2H-WS2:Cl (P63/mmc, [Cl] = 7.7×10²⁰ cm⁻³, 2.08% of S sites), periodically doped bulk layered solid, neutral dopants, cell held at the pristine r2SCAN+rVV10 size and shape, no spin-orbit interaction | LAK on r2SCAN+rVV10 geometries (remark: not checked against measurements; its carriers are neither clearly free nor bound) | atom-projected weight of Cl at the conduction band edge EC 1.5 % | Ec(minority spin) − Ec(majority spin) 0.052 eV